gas-phase dissociative ionization e⁻ + AlMe(NEtMe) → Al(NEtMe)⁺ + CH3 + 2 e⁻ | CCSD(T)//ωB97X-D3(BJ) (remark: not checked against measurements) | thermodynamic threshold (T = 0 K): 9.46 eV
gas-phase dissociative ionization e⁻ + IrCp(CO)(NCMe) → IrCp(NCMe) + CO⁺ + 2 e⁻, NCMe: acetonitrile | B2GP-PLYP-D3(BJ)//ωB97X-D3(BJ) (remark: not checked against measurements) | thermodynamic threshold (T = 0 K): 17.13 eV
the gas-phase dissociative electron attachment e⁻ + Al(OH)3 → Al(OH)2⁻ + OH | CCSD(T)//ωB97X-D3(BJ) (remark: not checked against measurements) | thermodynamic threshold (T = 0 K): 4.10 eV
the gas-phase dissociative ionization e⁻ + Rh(acac)(C2H4) → Rh(C2H4) + acac⁺ (rearranged) + 2 e⁻, acac: acetylacetonato | ωB97M-V//ωB97X-D3(BJ) (remark: not checked against measurements) | thermodynamic threshold (T = 0 K): 11.65 eV
gas-phase dissociative electron attachment e⁻ + W(O)Me → WO + CH3⁻ | B2GP-PLYP-D3(BJ)//ωB97X-D3(BJ) (remark: not checked against measurements; a ground state's spin is unsure) | thermodynamic threshold (T = 0 K): 2.68 eV
polar dissociation of an isolated RuCl2(CO)3 molecule to RuCl2(CO)2⁻ and CO⁺ by electron impact | PBE0-D3(BJ)//ωB97X-D3(BJ) (remark: not checked against measurements) | thermodynamic threshold (T = 0 K): 12.20 eV
the gas-phase dissociative ionization e⁻ + SiEt(OMe) → Si(OMe)⁺ + C2H5 + 2 e⁻ | B2GP-PLYP-D3(BJ)//ωB97X-D3(BJ) (remark: not checked against measurements) | thermodynamic threshold (T = 0 K): 9.02 eV
the gas-phase dissociative ionization e⁻ + GaH2(SiMe3) → GaH2 + SiMe3⁺ + 2 e⁻ | CCSD(T)//ωB97X-D3(BJ) (remark: not checked against measurements) | thermodynamic threshold (T = 0 K): 9.24 eV
dissociative ionization of gaseous IrH(PF$_3$)$_3$ to IrH(PF$_3$)$_2$⁺ + PF$_3$ + 2e⁻ by electron impact | PBE0-D3(BJ)//ωB97X-D3(BJ) (remark: not checked against measurements) | thermodynamic threshold (T = 0 K): 10.20 eV
gas-phase dissociative ionization e⁻ + PtHMe3 → PtHMe2 + CH3⁺ + 2 e⁻ | ωB97M-V//ωB97X-D3(BJ) (remark: not checked against measurements) | thermodynamic threshold (T = 0 K): 11.52 eV
reaction CH$_2$OH(g) + e⁻ → HCHO(g) + H⁻(g), parent molecule: hydroxymethyl radical | PBE0-D3(BJ)//ωB97X-D3(BJ) (remark: not checked against measurements) | thermodynamic threshold (T = 0 K): 0.77 eV
gas-phase ion-pair formation e⁻ + ZnMe(CH2tBu) → ZnMe⁻ + CH2tBu⁺ (rearranged) + e⁻ | r2SCAN-D4//ωB97X-D3(BJ) (remark: not checked against measurements) | thermodynamic threshold (T = 0 K): 8.54 eV
gas-phase dissociative electron attachment e⁻ + Si(OH)3(OEt) → Si(OH)2(OEt) + OH⁻ | PBE0-D3(BJ)//ωB97X-D3(BJ) (remark: not checked against measurements) | thermodynamic threshold (T = 0 K): 4.05 eV
gas-phase dissociative electron attachment e⁻ + tBuCl → CH3CCl(CH2)CH3 + H⁻, parent molecule: tert-butyl chloride | CCSD(T)//ωB97X-D3(BJ) (remark: not checked against measurements) | thermodynamic threshold (T = 0 K): 3.60 eV
gas-phase dissociative ionization e⁻ + nBuSH → nPr⁺ (rearranged) + CH2SH + 2 e⁻, parent molecule: 1-butanethiol | ωB97M-V//ωB97X-D3(BJ) (remark: not checked against measurements) | thermodynamic threshold (T = 0 K): 10.58 eV
reaction TaO$_2$Br(g) + e⁻ → TaO$_2$(g) + Br⁻(g) | r2SCAN-D4//ωB97X-D3(BJ) (remark: not checked against measurements) | thermodynamic threshold (T = 0 K): 0.64 eV
reaction MoOCl(OH)(g) + e⁻ → MoOCl⁺(g) + OH⁻(g) + e⁻ | CCSD(T)//ωB97X-D3(BJ) (remark: not checked against measurements; some of this molecule's thresholds have a large triples correction) | thermodynamic threshold (T = 0 K): 11.11 eV
gas-phase dissociative ionization e⁻ + SbMe2(NCO) → SbMe(NCO)⁺ + CH3 + 2 e⁻ | PBE0-D3(BJ)//ωB97X-D3(BJ) (remark: not checked against measurements) | thermodynamic threshold (T = 0 K): 10.24 eV
electron-induced loss of a singly charged bromine cation from gas-phase SOBr$_2$ leaving neutral SOBr and 2 free electrons | r2SCAN-D4//ωB97X-D3(BJ) (remark: not checked against measurements) | thermodynamic threshold (T = 0 K): 13.54 eV
the gas-phase ion-pair formation e⁻ + AlH2 → AlH⁺ + H⁻ + e⁻ | ωB97M-V//ωB97X-D3(BJ) (remark: not checked against measurements) | thermodynamic threshold (T = 0 K): 9.36 eV
gas-phase dissociative electron attachment e⁻ + Zn(OH)(Me-amd) → Zn(Me-amd) + OH⁻, Me-amd: N,N'-dimethylacetamidinato | PBE0-D3(BJ)//ωB97X-D3(BJ) (remark: not checked against measurements) | thermodynamic threshold (T = 0 K): 2.53 eV
gas-phase dissociative ionization e⁻ + GaMe(OMe) → Ga(OMe)⁺ + CH3 + 2 e⁻ | PBE0-D3(BJ)//ωB97X-D3(BJ) (remark: not checked against measurements) | thermodynamic threshold (T = 0 K): 9.79 eV
gas-phase ion-pair formation e⁻ + FeCp(OH) → FeCp⁺ + OH⁻ + e⁻ | PBE0-D3(BJ)//ωB97X-D3(BJ) (remark: not checked against measurements) | thermodynamic threshold (T = 0 K): 9.41 eV
gas-phase dissociative electron attachment e⁻ + Ir(allyl)(CO)2 → Ir(allyl)(CO)⁻ + CO | PBE0-D3(BJ)//ωB97X-D3(BJ) (remark: not checked against measurements) | thermodynamic threshold (T = 0 K): 1.46 eV